1. CoNiSi4 (No. 129): r2SCAN meta-GGA electronic density of states near the Fermi level (within about 0.4 eV) 0.174 states/eV per atom
2. TaVO5(010) slab (No. 11), 3.7 Å film: HSE06 hybrid DFT electron affinity χ 4.61 eV
3. RuFe2Ni (No. 123): DFT (PBE) (remark: without LO-TO splitting) highest phonon wavenumber at q = 0 (without LO–TO splitting) 236 1/cm
4. Pb3Sn2S5 (No. 12): r2SCAN meta-GGA mean bond length at the S site for 6-fold coordination 2.957 angstrom
5. gray antimony (Sb), neutral H interstitial, 32-atom cell: DFT (PBE) electronic density of states near the Fermi level (within about 0.4 eV) 0.262 states/eV per atom
6. ordered Sc0.6Ga0.4N(100) slab (No. 12), 7.0 Å film: SevenNet-0 (machine-learned potential) surface formation energy 1.30 J m⁻²
7. MgLu(11-20) slab (No. 187), 8.2 Å film: DFT (PBE) electronic density of states near the Fermi level (within about 0.2 eV) 1.459 states/eV per atom
8. TiNbRu2 (No. 225): rSCAN (remark: doubtful) electronic density of states near the Fermi level (within about 0.4 eV) 0.791 states/eV per atom